Calculated properties

Cs2Rb2TeSe [Aem2] | DFT-PBEsol (remark: doubtful: it relaxed to a cell whose proportions differ from the given one's by over 8%) | cell volume per atom 48.7 Å³ per atom
CH8N4O4S [P-1, No. 2], P = 2 GPa | r2SCAN+rVV10 | cell volume per atom 7.8 Å³ per atom